With r2SCAN meta-GGA, we obtain for the (110) surface of TiAu3Zn2 [P4/mmm] (8.6 Å film) a surface formation energy of 1.2 J m-2.